Crystal & Symmetry & Functional & Remark & Result \\
\hline
nickelphosphide (trinickel phosphide) & - & r2SCAN & - & modulus of elasticity in shear 63 GPa; Young's modulus E 173 GPa \\
tetragonal Sr$_2$TiO$_4$(001) covered by orthorhombic SrHfO$_3$(101) & - & r²SCAN+rVV10 with HSE06 band edges & - & valence-band edge of SrHfO$_3$ above that of Sr$_2$TiO$_4$ 0.0215 eV; conduction-band edge of SrHfO$_3$ above that of Sr$_2$TiO$_4$ 2.23 eV \\
Y in Cu at 500 K & - & r2SCAN & - & GB segregation free energy -1.46 eV; E$_{seg}$ at the most stable site -1.65 eV; solute misfit volume 16.6 Å^3 \\
Rh(001) bonded to Al-terminated γ-LiAlO2-structured LiAlO$_2$(101) & - & r²SCAN+rVV10 with HSE06 band edges & - & n-type Schottky barrier 3.38 eV \\
double perovskite Ca$_3$WO$_6$(001) covered by cubic Si(110) & - & r²SCAN+rVV10 with HSE06 band edges & - & valence-band edge of Si above that of Ca$_3$WO$_6$ 3.38 eV; conduction-band edge of Si above that of Ca$_3$WO$_6$ -0.128 eV \\
foordite SnNb$_2$O$_6$(100) covered by α-BiNbO$_4$(010) & - & r²SCAN+rVV10 with HSE06 band edges & - & valence-band edge of BiNbO$_4$ above that of SnNb$_2$O$_6$ -1.61 eV; conduction-band edge of BiNbO$_4$ above that of SnNb$_2$O$_6$ 0.0489 eV \\
orthorhombic ZrGeTe$_4$(010) covered by cubic CsCl(110) & - & r²SCAN+rVV10 with HSE06 band edges & - & valence-band edge of CsCl above that of ZrGeTe$_4$ -2.08 eV; conduction-band edge of CsCl above that of ZrGeTe$_4$ 3.87 eV \\
trigonal ZrTe$_2$(0001)/hexagonal BN(0001) & - & r²SCAN+rVV10 & - & shortest film–substrate distance 3.64 Å; interface dipole potential step ΔV 0.235 eV \\
hexagonal C(0001)/hexagonal ScTe(10$\bar{1}$1) & - & r²SCAN+rVV10 & - & work of separation W$_{sep}$ 0.263 J/m²; shortest film–substrate distance 2.47 Å; work function difference (C minus ScTe) 0.675 eV \\
bcc W(100)/β-TeO$_3$(12$\bar{3}$2) & - & r²SCAN+rVV10 & - & shortest film–substrate distance 1.78 Å; interface dipole potential step ΔV -2.33 eV \\
fcc Pt(111)/hexagonal GaS(0001) & - & r²SCAN+rVV10 & - & shortest film–substrate distance 2.46 Å; interface dipole potential step ΔV 1.14 eV \\
Ir/CdZnTe$_2$(110) interface & - & r²SCAN with HSE06 band edges & this method failed a lab check: a barrier's change between two contacts on one III–V crystal; this method failed a lab check: a barrier's change between two nitrides or other such compounds on Si or Ge & n-type Schottky barrier 0.634 eV; p-type Schottky barrier 0.843 eV \\
TiSi2-type RuAl$_2$(111) covered by cubic KBr(100) & - & r²SCAN+rVV10 with HSE06 band edges & - & valence-band edge of KBr above that of RuAl$_2$ -4.39 eV; conduction-band edge of KBr above that of RuAl$_2$ 0.529 eV \\
tetragonal Li$_4$TeO$_5$ & I4/m & DD-r²SCANH with spin-orbit coupling & - & calculated band gap 6.25 eV \\
cubic NaF(100)/hexagonal MoTe$_2$(0001) & - & r²SCAN+rVV10 & - & work of separation W$_{sep}$ 0.260 J/m²; shortest film–substrate distance 3.31 Å; interface dipole potential step ΔV -0.00431 eV \\
I222 Ag2BaSnSe4(001) on F-43m BeSe(100) & - & r²SCAN+rVV10 & - & work of separation W$_{sep}$ 0.996 J/m²; shortest film–substrate distance 2.24 Å; interface dipole potential step ΔV -1.16 eV \\
Im-3m Cs(110) on P-3m1 MgBr2(0001) & - & r²SCAN+rVV10 & this method failed a lab check: work of separation & work of separation W$_{sep}$ 0.120 J/m² \\
NiSi/GaP(001) interface & - & r2SCAN & - & energy per unit interface area 1.32 J/m² \\
P-4m2 CdZnTe2(100) [zincblende (110)] on P21/c Ba2TiO4(10-1) & - & r²SCAN+rVV10 with HSE06 band edges & - & valence-band edge of CdZnTe$_2$ above that of Ba$_2$TiO$_4$ 2.48 eV; conduction-band edge of CdZnTe$_2$ above that of Ba$_2$TiO$_4$ -1.76 eV \\
1L-Sb$_2$Te$_3$ in contact with VN(100) & - & r²SCAN+rVV10 with HSE06 band edges & this method failed a lab check: a barrier's change between two contacts, against spectra & n-type Schottky barrier -0.271 eV; p-type Schottky barrier 1.01 eV \\
Ta6CN2 & P-31c & r²SCAN+rVV10 & - & ρ 15.58 g/cm^3; decomposition energy (negative if stable) -8 meV atom⁻¹; cohesion energy 8.45 eV/atom; total density of states (TDOS) at E$_F$ 0.28 per eV per atom \\
trigonal BaMg$_2$Bi$_2$(10$\bar{1}$1) covered by cubic ZnSe(110) & - & r²SCAN+rVV10 with HSE06 band edges & - & valence-band edge of ZnSe above that of BaMg$_2$Bi$_2$ -1.80 eV \\
ErAs/Ge(111) interface & - & r²SCAN with HSE06 band edges & this method failed a lab check: a barrier's change between two nitrides or other such compounds on Si or Ge; 4f levels left out & n-type Schottky barrier 0.0153 eV; p-type Schottky barrier 0.637 eV \\
monolayer PtTe2 on Sb(01-12) & - & r²SCAN+rVV10 with HSE06 band edges & this method failed a lab check: a barrier's change between two contacts, against spectra & n-type Schottky barrier 0.544 eV; p-type Schottky barrier 0.107 eV \\
monoclinic ZrS$_3$(001)/cubic CdTe(110) & - & r²SCAN+rVV10 & - & work of separation W$_{sep}$ 0.200 J/m²; shortest film–substrate distance 3.73 Å; interface dipole potential step ΔV -0.0471 eV \\
cubic Mg$_2$Sn(110) covered by cubic Na$_2$Se(110), coincidence cell 3 & - & r²SCAN+rVV10 with HSE06 band edges & - & valence-band edge of Na$_2$Se above that of Mg$_2$Sn -3.19 eV; conduction-band edge of Na$_2$Se above that of Mg$_2$Sn -0.288 eV \\
R-3m Bi2Se3(0001) on R-3m Bi2Te2S(0001) & - & r²SCAN+rVV10 with HSE06 band edges & - & valence-band edge of Bi$_2$Se$_3$ above that of Bi$_2$Te$_2$S -0.405 eV; conduction-band edge of Bi$_2$Se$_3$ above that of Bi$_2$Te$_2$S -0.418 eV \\
fluorite CaF$_2$(110)/olivine-type Ca$_2$GeO$_4$(010) & - & r²SCAN+rVV10 & - & work of separation W$_{sep}$ 1.11 J/m²; shortest film–substrate distance 2.16 Å; interface dipole potential step ΔV -0.545 eV \\
Pb on an a-Al$_2$O$_3$ substrate & - & r2SCAN & a learned potential made the glass & workfunction of the detached gate metal 3.84 eV; unrelaxed interfacial separation energy per unit area 0.256 J/m² \\
Fe(110) bonded to Ga$_2$O$_3$(100) (β-gallia type) & - & r²SCAN+rVV10 & - & interlayer distance at the interface 2.16 Å \\
In0.4375Ga0.5625As0.9375Sb0.0625/Al0.6875Ga0.3125As0.4375Sb0.5625 on InP(001) & - & HSE06 with spin–orbit coupling & - & conduction-band edge of Al$_{0.6875}$Ga$_{0.3125}$As$_{0.4375}$Sb$_{0.5625}$ above that of In$_{0.4375}$Ga$_{0.5625}$As$_{0.9375}$Sb$_{0.0625}$ 1.03 eV; valence-band edge of In$_{0.4375}$Ga$_{0.5625}$As$_{0.9375}$Sb$_{0.0625}$ above that of Al$_{0.6875}$Ga$_{0.3125}$As$_{0.4375}$Sb$_{0.5625}$ -0.0844 eV; calculated band gap E$_g$ of In$_{0.4375}$Ga$_{0.5625}$As$_{0.9375}$Sb$_{0.0625}$ 0.539 eV; calculated band gap E$_g$ of Al$_{0.6875}$Ga$_{0.3125}$As$_{0.4375}$Sb$_{0.5625}$ 1.48 eV \\
monolayer SnSe on 1T-TaSe2 & - & r²SCAN+rVV10 & - & unrelaxed separation energy per unit area 0.385 J/m²; equilibrium interlayer distance d$_{eq}$ 3.13 Å; contact work function 4.84 eV \\